Simulation summary

LaThN$_{2}$ in #166 by phonons alone in r2SCAN, at 300 K -> mean free path of electrons at 300 K in r2SCAN 6.6 nm
CaRe$_{2}$Si$_{2}$ in #74 by phonons alone in r2SCAN, at 300 K -> mean free path of electrons at 300 K in r2SCAN 4.9 nm